Calculated properties

According to PBEsol on HSE06 geometries, Ca_{Al}-S_{N} in wurtzite aluminium nitride (charge +1, spin 1/2, about Cs symmetry, nucleus: N with 3 Al at 1.83 to 1.85 Å and 1 Ca at 2.16 Å, 3.78 Å from the atom with the most spin, mean of 2 alike) has an isotropic ¹⁴N hyperfine coupling a of 1.29 MHz, an axial ¹⁴N hyperfine coupling b (A∥ = a + 2b) of 3.64 MHz, a quadrupole coupling eQVzz/h of ¹⁴N of -0.68 MHz and a net spin on the atom (in its Voronoi cell) of 0.077 electrons.
At the DD-PBE0 on HSE06 geometries level, Sn on Ga's site next to a vacancy of Ga in wurtzite GaN (space group P63mc) (charge +1, spin 3/2, about Cs symmetry, nucleus: N with 3 Ga at 1.93 to 1.94 Å, with the most spin, mean of 2 alike) (remark: the ground state is unsure) shows an isotropic ¹⁴N hyperfine coupling a of 10.9 MHz, an axial ¹⁴N hyperfine coupling b (A∥ = a + 2b) of 12.7 MHz, a quadrupole coupling eQVzz/h of ¹⁴N of 4.17 MHz and a net spin on the atom (in its Voronoi cell) of 0.843 electrons.